Simulation summary

With RPBE-D3//r²SCAN+rVV10, we obtain for atomic O adsorbed on 4H-SiC(0001), with one OH on each top Si atom (coverage 1.02 per nm², reacted: O2H (with OH from the surface, on Si)) (remark: not checked against measurements; an idealized termination; other products may be lower) an energy change on reactive adsorption of the gas-phase molecule (negative if exothermic) of -1.51 eV. With rev-vdW-DF2//r²SCAN+rVV10, we obtain for SiH2Cl2 adsorbed on AlN(0001), with NH2 on three in four of the top Al atoms and NH3 on the rest (coverage 1.00 per nm², intact) (remark: not checked against measurements; the slab has an unscreened polarization field) an adsorption energy (negative if bound) of -0.32 eV. Calculations on the reaction Ru(tmm)(CO)3 → Ru(tmm)(CO)2* + CO (Ru(tmm)(CO)3 = tricarbonyl(trimethylenemethane)ruthenium) at a full inhibitor layer of bis(dimethylamino)dimethylsilane (bound by SiMe2(NMe2)2 + H* → SiC4H12N* + C2H7N; 2.3 per nm²), less one molecule per cell, on hydroxylated (1̄11) surface of monoclinic ZrO₂, with 4.5 bridging OH groups per nm² (surface cell area 1.33 nm²) with optB88-vdW//r²SCAN+rVV10 (remark: not checked against measurements) yield a ΔE_rxn (separated reactants → adsorbed products) of -0.11 eV and an overall reaction energy, separated reactants to separated products of 0.08 eV. Calculations on a Sr_Ge center in ordered Ge₀.₂₅Si₀.₇₅ (P4̄m2) (ordered alloy) with r2SCAN yield an unpaired electron number in the q = 0 state of 0.0, an unpaired electron number in the q = -1 state of 1, an unpaired electron number in the q = -2 state of 0.0 and an on-site magnetic moment of Sr in the -1 charge state, integrated over the PAW sphere of 0.02 μ_B. With HSE06-D3(BJ)//r²SCAN+rVV10, we obtain for the reaction O-H* + HfCp(OMe)3 → O-Hf(OMe)3* + CpH (HfCp(OMe)3 = (cyclopentadienyl)trimethoxohafnium) on amorphous HfO₂ surface bearing 6.7 OH groups per nm² (surface cell area 1.19 nm²) (remark: not checked against measurements; one patch of a glass that a learned potential made) a ΔE_rxn (separated reactants → adsorbed products) of -2.07 eV, an overall reaction energy, separated reactants to separated products of -1.63 eV, an annealed-surface reaction energy, separated reactants to separated products of -1.81 eV and an energy of desorption of the volatile product of 0.44 eV. Calculations on *CH₃CC → *CH₂CC + *H on NbSi₂(101̄2) (Si-terminated) with harmonic transition-state theory on r²SCAN+rVV10//rev-vdW-DF2 (remark: the same calculation in rev-vdW-DF2 missed its lab check on barriers) yield a base-10 logarithm of the forward reaction rate constant in s⁻¹ at 200 °C of 1.3, a base-10 logarithm of the forward reaction rate constant in s⁻¹ at 300 °C of 3.3, a base-10 logarithm of the forward reaction rate constant in s⁻¹ at 400 °C of 4.7 and a log10 of the site-normalized backward rate constant in s⁻¹ at unit coverages, 300 °C of 4.7. With RPBE//rev-vdW-DF2, we obtain for the CH₄/Pt(111) adsorption system (remark: the same calculation in rev-vdW-DF2 missed its lab check) an adsorption energy E_ads (negative = bound) of 0.11 eV. With r²SCAN+rVV10 with HSE06 band edges, we obtain for Na on Sb's site in rhombohedral Sb2Te3 (R-3m) (in the growth that favours it most, with chemical potentials relative to the elements of -1.77 eV for Na and -0.28 eV for Sb) (remark: an unsure finite-size correction; not checked against measurements) a defect formation energy ΔHD,q (q = -2, EF = EV) of 0.20 eV and a formation energy with the Fermi level at midgap of -0.23 eV.